Computed values

Task: estimate the PBE result for Ca2Si3C in R32 (+2.4% uniaxial strain along [1-100]).
Answer: average volume per atom 18.1 Å3/atom

Q: What does SevenNet-0 (machine-learned potential) give for 2H delafossite AlAuO<sub>2</sub> (biaxial ε<sub>∥</sub> = +0.5%, (0001) plane)?
A: The average volume per atom is 11.6 Å3/atom.

Q: What does PBE give for Sn<sub>2</sub>Zn<sub>3</sub>Pt<sub>3</sub> in Pmm2 (biaxial ε<sub>∥</sub> = +2%, (010) plane)?
A: The average volume per atom is 18.4 Å3/atom.

Q: What does r2SCAN+SOC give for WPb<sub>3</sub>O<sub>5</sub>BrCl in Cmcm (biaxial ε<sub>∥</sub> = -3%, (010) plane)?
A: The average volume per atom is 18.8 Å3/atom.